Simulation summary

Crystal; Space group; System; Functional; Remark; Theoretical band-gap energy [eV]
Ge3C; P-3m1, trigonal; -; HSE12s; -; 0.00
InGa5Sb6; R3; -1% biaxial strain in the (0001) plane; r2SCAN0; -; 1.43
half-Heusler CoTiAs; -; -; AM05; -; 1.35
CaSrSF2; P4/mmm, tetragonal; 2 + 2 superlattice; HSE06; -; 4.03
AgTbTe2; P-42_1m, tetragonal; -; HSEsol; doubtful: the cells may be in different spin or electronic states, so their differences needn't come from the stated change; 1.50
Zn3Be2Se3Te2; R3m, rhombohedral; -; vdW-DF3-opt2; -; 0.71
In5IrLa; P4/mmm, tetragonal; -; r2SCAN; -; 0.00
SnSi3S8; P-4, tetragonal; -; HSE06; -; 3.65